Simulation summary

Ge•(Si₂Ge) dangling bond near the relaxed Si0.75Ge0.25(001)/SiO2 boundary, 0.9 Å into the Si0.75Ge0.25 from interface 1, total charge +1, reaction: Ge-H → bare Ge + H in a nearby bond; DFT-r2SCAN (remark: one path at one site in one model; the same calculation in HSE06 missed its lab check); saddle-point energy relative to the isolated neutral passivated site and a hole at the top of the Si0.75Ge0.25 valence band 2.52 eV